W3TeO12 (space group Pmmm)
functional: PBE0@PBE
calculated smallest direct gap: 3.476 eV

La2O7Sn2 (space group Fd-3m)
functional: WC
calculated smallest direct gap: 2.833 eV
experimental value: band gap 4.5 eV (pyrochlore)

Li7O6Sb (space group R3), under +3.6% shear between [1-100] and [11-20]
functional: r²SCAN
calculated smallest direct gap: 4.484 eV

GaIn3N4 (space group Pm), under +4.5% shear between [001] and [010]
functional: HSE03
calculated smallest direct gap: 0.797 eV